Calculated properties

compound, space group, system, method, remark, result
CH3CCH on the Mo/Si-terminated (110) surface of tetragonal MoSi2, -, -, RPBE//rev-vdW-DF2, the same calculation in rev-vdW-DF2 missed its lab check, "adsorbate binding energy (negative = attractive) -2.05 eV; formation energy (reference species: CH4(g), H2(g)) 2.91 eV"
"Gd-substituted Al0.75Sc0.25N in the layered hexagonal phase, kept flat, with Gd at 4.17% cation-site occupancy", -, "zero external stress, random alloy modelled by one Al34Sc12Gd2N48 SQS", r2SCAN meta-GGA, not checked against measurements, energy relative to the wurtzite phase 152.2 meV per formula unit
amorphous In-Zn oxide (In:Zn = 1:3), -, "In atom (neighbours O at 2.09, 2.13, 2.14, 2.16 and 2.17 Å; nearest metal Zn at 3.05 Å; 5.27 Å from the defect) at an O vacancy (charge +1; the missing O was bonded to 2 In and 2 Zn; nearest metals In at 1.8 Å, Zn at 2.3 Å, In at 2.6 Å, Zn at 3.2 Å and Zn at 3.3 Å)", HSE06 on r2SCAN geometries, not checked against measurements; a learned potential made the glass; it may ionize in a larger cell; this method's Ga and In couplings were 30 to 70% too small in two measured radicals; the isotropic part lacks core polarization; this form is never the stable one in HSE06, a_iso(¹¹⁵In) 72.7 MHz; smallest-magnitude principal value of the ¹¹⁵In hyperfine tensor 70.6 MHz; A_mid(¹¹⁵In) (hyperfine principal value of intermediate magnitude) 70.8 MHz; largest-magnitude principal value of the ¹¹⁵In hyperfine tensor 76.8 MHz
"thermal ALD of IrAl on Al/Ir-terminated IrAl(110) from Ir(CH2CHCH2)(CO)3, then Al(CH3)2Cl, then H2", -, "doses: 10 Pa for 2 s then 100 Pa for 10 s then 100 Pa for 10 s, with 5 s purges", a mean-field microkinetic model on rev-vdW-DF2 (worse than guessing on published processes), "this model missed its lab check; growth from the precursor alone may be false; the model has no sink for the precursor's carbon, so any that stays limits growth; no sign that the precursor is stable; the precursor may go on decomposing, so the real window may end far lower; the film may be impure; by-products leave only because the model's crowding weakens their binding; the window has gaps", "highest temperature of the ALD window, scanned from 50 to 400 °C 400 °C"
"tin-doped HfO2 in the polar Pca2_1 phase, Sn on 3.12% of cation sites", -, "zero external stress, random alloy modelled by one Hf31SnO64 SQS", r2SCAN meta-GGA, not checked against measurements, unit-cell edge length a 5.250 Å; b 5.029 Å; lattice constant c 5.061 Å
cubic Y2O3, Ia-3, "Ge on Y's site, charge +1, on the Y site with 6 O at 2.25 to 2.33 Å, atom: O with 3 Y at 2.16 to 2.18 Å and 1 Ge at 2.79 Å, 2.8 Å from the defect", r2SCAN meta-GGA, -, ground-state Bader charge of O -1.43 e; Δq_Bader(O) relative to the pristine bulk 0.04 e
Si–N bond-breaking reaction between OH⁻ and a cluster mimicking silicon nitride (SiF3-NH2) under aqueous conditions, -, "with 3 extra explicit water molecules and 1 M etchant, via an associative route", ωB97M-V/SMD//B3LYP-D4, this method missed its lab check; ωB97M-V's Si-N barriers are far below those from measured etch rates, gas-phase electronic energy component of the Gibbs free energy of activation at 25 °C -82.6 kJ mol⁻¹; implicit solvation term in ΔG‡ (25 °C) 58.7 kJ mol⁻¹; ΔZPVE term in ΔG‡ (25 °C) 9.4 kJ mol⁻¹; ΔH_therm contribution to ΔG‡(25 °C) -2.4 kJ mol⁻¹; activation entropy term −TΔS‡ at 25 °C 56.5 kJ mol⁻¹
"Y-substituted polar orthorhombic Hf0.5Zr0.5O2 with Y on 6.25% of cation sites, having compensating vacancies on 1.56% and uncompensated vacancies on 3.12% of its O sites", -, "zero external stress, random alloy modelled by one Hf15Zr15Y2O61 SQS", r2SCAN+rVV10, -, cell volume per cation 33.74 Å3; avg. polar displacement of anions vs. ideal fluorite lattice sites 0.276 Å
amorphous indium gallium zinc oxide with an atomic ratio of In:Ga:Zn = 10:1:1, -, "O atom (neighbours In at 2.14 Å (which has 5 O), In at 2.17 Å (5 O), In at 2.22 Å (5 O), In at 2.31 Å (6 O); 2.76 Å from the defect) at an O vacancy holding one H (charge +1; as H on metal; the missing O was bonded to 2 In and 1 Ga; nearest metals Ga at 2.0 Å, In at 2.4 Å, In at 2.7 Å, In at 3.1 Å and In at 3.3 Å)", r2SCAN ΔSCF, "not checked against measurements; a learned potential made the glass; without the cell's charged background, about 0.2 eV higher per unit of positive charge", O 1s XPS binding energy shift vs. the mean over O atoms in the defect-free film 0.24 eV
the aqueous half-reaction [SeO4]²⁻ + 2 H⁺ + 2 e⁻ ⇌ [SeO3]²⁻ + H2O, -, -, ωB97M-V/SMD//B3LYP-D4 with 12 explicit outer waters, the method's mean absolute error on like measurements is 0.19 V, standard reduction potential on the SHE scale 0.71 V
bare Mo(110), -, "reaction Ru(tmm)(CO)3 → Ru(tmm)(CO)2* + CO* (Ru(tmm)(CO)3 = tricarbonyl(trimethylenemethane)ruthenium) at a full inhibitor layer of aniline (bound by aniline → C6H6N* + ½ H2; 2.6 per nm²), less one molecule per cell,, 1.54 nm² cell, gas at 10 Pa", transition-state theory on optB88-vdW//r2SCAN+rVV10, "not checked against measurements; from a constrained structure, not a true saddle; with estimated vibrations", "Arrhenius activation energy referenced to the adsorbed state at 250 °C 1.59 eV; log10 of the rate constant from the adsorbed state in s⁻¹ at 250 °C -2.2; log10(k_rev/s⁻¹) at 250 °C 9.2; log10 of the site-normalised forward rate (s⁻¹) at 250 °C, reverse step neglected -2.2"
reaction 3 Rh(CH2CHCH2)3(g) + 4 SiH4(g) → Rh3Si4(s) + 9 CH3CHCH2(g) + 7/2 H2(g), -, -, optB88-vdW//rev-vdW-DF2, "this method missed its lab check, putting depositions too far uphill", "reaction energy (electronic) -10.91 eV; ΔG_rxn (200 °C, each gas at 1 bar) -14.88 eV; ΔG_rxn (300 °C, each gas at 1 bar) -15.79 eV; ΔG_rxn (400 °C, each gas at 1 bar) -16.69 eV"
aqueous equilibrium [PO3(OH)]²⁻ ⇌ [PO4]³⁻ + H⁺, -, -, ωB97M-V/C-PCM//B3LYP-D4 with no outer waters and a literature proton hydration energy, the same calculation in ωB97M-V/SMD missed its lab check, negative base-10 logarithm of the acid dissociation constant at 25 °C 29.7
monoclinic ZrO2, P21/c, "C_i, charge +2, atom: C with 2 O at 1.31 to 1.33 Å and 2 Zr at 2.37 to 2.64 Å, part of the defect", HSE06 ΔSCF on r2SCAN geometries, such values missed their lab check, C 1s core-level binding energy shift relative to interstitial C in charge state +4 -3.61 eV
Ag-doped Σ11 (113)[1-10] symmetric tilt grain boundary in fcc Cu, -, one impurity atom per 0.85 nm², RPBE, the same calculation in r2SCAN missed its lab check, "segregation energy at the most stable site, relative to a substitutional site in bulk Cu (negative = favorable segregation) -0.21 eV"
gaseous GaBr3(SMe2), -, name: tribromo(dimethyl sulfide)gallium, ωB97X-D3(BJ), -, vibrational zero-point energy 2.217 eV
"Mo native oxide, modeled as a-MoO3 with 4.1 OH/nm²", -, "reaction O-H* + Ru(tmm)(CO)3 → O-Ru(CO)3(tmm·H)* (Ru(tmm)(CO)3 = tricarbonyl(trimethylenemethane)ruthenium) at a full inhibitor layer of (dimethylamino)trimethylsilane (bound by SiMe3(NMe2) + H* → SiC3H9* + C2H7N; 2.7 per nm²), less one molecule per cell,, A = 1.46 nm² per cell", rev-vdW-DF2//r2SCAN+rVV10, "not checked against measurements; a structure isn't fully relaxed; from a constrained structure, not a true saddle; one patch of a glass that a learned potential made", activation barrier from the adsorbed state 0.79 eV
Si dangling bond (backed by two Si and one O) near the interface of SiO2 on Si(001) under 1.5% biaxial compression, -, 0.8 Å from interface 2 on the Si side, HSE06 hybrid DFT, one site in one model; shallow levels aren't counted, "stable defect charge at E_F − E_V = 0, with E_V that of Si 1 e; thermodynamically stable charge state for E_F at the Si CBM 0.00 e"
the gas-phase ion-pair formation e⁻ + TiCpCl → TiCl⁺ + Cp⁻ + e⁻, -, -, r2SCAN-D4//ωB97X-D3(BJ), not checked against measurements, thermochemical reaction threshold ΔE(0 K) 9.93 eV
a bilayer of MoSSe (S-Mo-Se from the bottom) on WSe2 in AbA CaC stacking, -, "sites lettered from the bottom, anions in capitals, strained to a common lattice", HSE06 on r2SCAN+rVV10 geometries, not checked against measurements, calculated E_g 0.89 eV
amorphous Ga-Zn oxide (Ga:Zn = 1:5), -, "O atom (neighbours Zn at 1.94 Å (which has 4 O), Ga at 1.94 Å (5 O), Zn at 1.95 Å (3 O), Zn at 2.04 Å (5 O); 4.56 Å from the defect) at an O vacancy holding one H (charge 0; as H on metal; the missing O was bonded to 1 Ga and 2 Zn; nearest metals Ga at 1.6 Å, Zn at 2.1 Å, Zn at 2.9 Å, Zn at 3.1 Å and Zn at 3.5 Å)", r2SCAN meta-GGA, a learned potential made the glass; this form is never the stable one in HSE06, s-projected atomic spin population (PAW sphere) 0.003 electrons; spin-up minus spin-down p occupancy of the atom's PAW sphere 0.044 electrons
gas-phase reaction B(NEtMe)3 + H2S → B(NEtMe)2(SH) + HNEtMe, -, -, PBE0-D3(BJ), not checked against measurements; the barrier from the reactants' complex may be much higher, "ΔH‡ (298 K), one step, relative to separated reactants 66.8 kJ mol⁻¹; activation entropy ΔS‡ at 298 K and 1 bar, elementary step, referenced to the isolated reactants -161 J/(mol K)"
dissociation of PHCl into PH and Cl in the gas phase, -, -, CCSD(T)//ωB97X-D3(BJ), not checked against measurements, "bond strength (BDE, 0 K) 3.22 eV"
Si(110) covered with hydrogen except at the reacting site, -, "band of the bend of SiH bonded to three Si (4 modes per cell) at the reacting site before the step GeH3* → GeH* + H2(g) (at two bonded surface atoms (Si-GeH3 and Si-H)), in-plane cell area of 1.3 nm²", rev-vdW-DF2, -, ω_harm (intensity-weighted mean) 611 cm-1